DFT results

* Mn2FeAl3 (P4/mmm): PBEsol+SOC electronic density of states near the Fermi level (within about 0.2 eV) 0.724 states/eV per atom, highest spin magnetic moment among all atomic sites 2.007 μ_B, maximum absolute local orbital moment 0.030 μ_B
* Sc₃S₂ (No. 167), (0001) surface plane, 8.8 Å film: r²SCAN+D3(BJ) workfunction 4.14 eV
* Y₂ScGaN₄ (No. 12), neutral interstitial hydrogen (Hᵢ), 32-atom cell, from the pure elements: DFT-PBEsol defect formation energy 0.06 eV
* Hf₁₀Ga₆C (No. 162), neutral native gallium interstitial (Gaᵢ), 34-atom cell, from the pure elements: r²SCAN+SOC (remark: doubtful: it includes the strain energy of another functional's geometry) defect formation energy 0.70 eV
* LaAu₂Zn₂ (No. 139): DFT (r2SCAN) E_f -0.62 eV atom⁻¹
* CsVP2S7 (C2), Sb substituting for P, 1 in 6: r²SCAN-L calculated E_LUMO − E_HOMO 0.328 eV
* alpha-WP₂, vanadium-on-tungsten substitution, 16.7% V: DFT (r2SCAN) electronic density of states near the Fermi level (within about 0.4 eV) 0.345 states/eV per atom
* Ga₃Al₂N₃As₂ (No. 160), tin-on-arsenic substitution (SnAs) (next to 4 Ga), 25% Sn: v2-sregTM electronic density of states near the Fermi level (within about 0.4 eV) 0.174 states/eV per atom
* LaCuO₃ (No. 57), (110) surface plane, 7.6 Å film: vdW-DF-C09 ionization potential 4.27 eV
* CoI₂O₆ (No. 4), (001) surface plane, 9.3 Å film: DFT (r2SCAN) total magnetic moment per atom 0.33 μ_B/atom
* In₂BiO₂ (No. 69): DFT (r2SCAN) calculated energy band gap 0.00 eV
* InAl₆Sb₇ (No. 160), gallium-on-indium substitution (GaIn), 1 in 4: DFT-PBEsol calculated max. energy gap near EF 0.864 eV, calculated E_LUMO − E_HOMO 0.864 eV
* Pb₃SSeTe (No. 12), (110) surface plane, 12.4 Å film: hybrid DFT (HSE06) avg. NN distance rNN 2.894 Å, height difference between the highest and lowest nuclei in the film 11.46 Å, minimum atomic pair distance r_min 2.694 Å
* VO3 (C2/m), N substituting for O (site 4 of 6), 1 in 24: HSE06+D3(BJ) calculated E_LUMO − E_HOMO 0.853 eV, total spin magnetic moment of the cell 5 μ_B, highest spin magnetic moment among all atomic sites 0.655 μ_B
* Ca2LaRuO6 (R-3): DFT (r2SCAN) highest spin magnetic moment among all atomic sites 2.110 μ_B
* Ru₂Al₃ (No. 139), (101) surface plane, 9.0 Å film: DFT (r2SCAN) electronic density of states near the Fermi level (within about 0.2 eV) 0.355 states/eV per atom
* Mg₄NiAu₂ (No. 166), (101̄0) surface plane, 5.2 Å film: DFT (LDA) (remark: doubtful: it includes the strain energy of another functional's geometry) surface energy 1.24 J m-2
* Ag₄Cu (No. 12), neutral missing silver atom (VAg), 30-atom cell: r²SCAN+D4 electronic density of states near the Fermi level (within about 0.4 eV) 0.266 states/eV per atom
* ordered Hg₀.₅Zn₀.₅S (No. 33), chlorine-on-sulfur substitution (ClS) (site 1 of 2), 1 in 16: hybrid DFT (HSE06) calculated max. energy gap near EF 1.626 eV, calculated E_LUMO − E_HOMO 0.000 eV
* TaNb₂Mo₃ (No. 123), (110) surface plane, 9.0 Å film: hybrid DFT (HSE06) workfunction 4.55 eV
* Mg₄IrPdIn₂ (No. 187): DFT (LDA) calculated energy band gap 0.00 eV
* Cs₂LiCoC₆N₆ (No. 225), neutral missing carbon atom (VC), 32-atom cell: DFT-PBEsol total spin magnetic moment of the cell 2 μ_B, highest spin magnetic moment among all atomic sites 1.261 μ_B
* ErPdCu4 (F-43m), Ni substituting for Pd, 1 in 4: HISS electronic density of states near the Fermi level (within about 0.4 eV) 0.364 states/eV per atom, spin polarization near the Fermi level 8.61 %, total spin magnetic moment of the cell 13.81 μ_B, highest spin magnetic moment among all atomic sites 3.104 μ_B
* YPt₂B₂C (No. 139), neutral native carbon interstitial (Cᵢ), 30-atom cell, from the pure elements: AM05 (remark: doubtful: it includes the strain energy of another functional's geometry) defect formation energy 2.75 eV
* Sn3PtS7Se (Cm), N substituting for S (site 4 of 5), 1 in 14: DFT (LDA) total spin magnetic moment of the cell 1.001 μ_B, highest spin magnetic moment among all atomic sites 0.469 μ_B
* Ni₃AuSn₆ (No. 12): HSEsol calculated energy band gap 0.00 eV
* GaAl₂As₂Sb (No. 1), germanium-on-gallium substitution (GeGa) (next to 3 As and 1 Sb), 1 in 4: DFT-PBEsol calculated E_LUMO − E_HOMO 0.000 eV
* InGa₂N₂As (No. 44), neutral missing gallium atom (VGa) (next to 2 N), 30-atom cell, from the pure elements: PET-OMat-S (machine-learned potential) defect formation energy 0.42 eV
* LaAlGe (No. 194), neutral missing lanthanum atom (VLa) (site 2 of 2), 48-atom cell: v2-sregTM electronic density of states near the Fermi level (within about 0.4 eV) 0.314 states/eV per atom
* Nb₂CrCo (No. 123): DFT-PBEsol elastic constant C33 356.4 GPa, elastic constant C44 44.53 GPa, Poisson's ratio (Voigt–Reuss–Hill average) 0.381, aggregate compressional wave velocity VP 5.870 km s⁻¹, polycrystalline shear wave velocity 2.573 km s⁻¹, Debye temperature (elastic) 358.4 K
* ordered AlP₀.₅As₀.₅ (No. 31), (100) surface plane, 3.9 Å film: hybrid DFT (HSE06) calculated direct band gap 2.957 eV
* MnGa (No. 166), silicon-on-gallium substitution (SiGa) (site 1 of 3), 1 in 13: BEEF-vdW electronic density of states near the Fermi level (within about 0.4 eV) 0.668 states/eV per atom, spin polarization near the Fermi level -0.92 %, highest spin magnetic moment among all atomic sites 2.696 μ_B